Q: What does r²SCAN give for AcNi2Sn2 (space group P4/nmm)?
A: The total magnetic moment per atom is 0.00 μB per atom.

Task: estimate the r2SCAN+rVV10 result for K6AuO2I (space group Fm-3m, No. 225).
Answer: crystal density 3.45 g/cm³, formation energy ΔEcp relative to the most competing phases 16 meV atom⁻¹ and cohesive energy (E_coh) 2.77 eV atom⁻¹